* methylated amorphous SiO2 (a model of SiOCH), with 2.8 Si-CH3 and 1.4 OH per nm², reaction Ru(tmm)(CO)3 → Ru(tmm)(CO)2* + CO (Ru(tmm)(CO)3 = tricarbonyl(trimethylenemethane)ruthenium) at a full inhibitor layer of butylphosphonic acid (bound by BuPO3H2 + OH* → PC4H10O3* + H2O; 0.7 per nm²), 1.45 nm² cell, gas at 10 Pa: transition-state theory on ωB97M-V//r2SCAN+rVV10 (remark: not checked against measurements; one patch of a glass that a learned potential made; the slab may have a lower form; with estimated vibrations) Arrhenius activation energy of the reaction from the adsorbed state (250 °C) 1.62 eV, log10 of the rate constant of the reaction from the adsorbed state in s⁻¹ (250 °C) -2.5, log10 of the reverse rate constant in s⁻¹ (250 °C) 11.1, Arrhenius activation energy of desorption of the gaseous product (250 °C) 0.17 eV, log10 of the rate constant of desorption of the gaseous product in s⁻¹ (250 °C) 12.4, log10 of the reaction probability per collision (250 °C) -14.9
* amorphous Si3N4 with 4.3 NH2 and 4.3 NH per nm², reaction Ru(dmbd)(CO)3 → RuC9H10O3(NH2)* (in which the surface's Si-N bond parts, with what it took from the surface in brackets; Ru(dmbd)(CO)3 = tricarbonyl(2,3-dimethylbutadiene)ruthenium) at a full inhibitor layer of butanal (bound by butanal → C4H8O*; 0.9 per nm²), 1.16 nm² cell, gas at 10 Pa: transition-state theory on ωB97M-V//r2SCAN+rVV10 (remark: not checked against measurements; its edge-sharing tetrahedra may be unusually reactive; one patch of a glass that a learned potential made; the product can fall back, so it assumes a further step that takes 1 s; the slab has a lower form; with estimated vibrations) log10 of the net rate per site in s⁻¹, ignoring competing reactions (150 °C) -20.3, log10 of the net rate per site in s⁻¹, ignoring competing reactions (250 °C) -19.6, log10 of the net rate per site in s⁻¹, ignoring competing reactions (350 °C) -19.0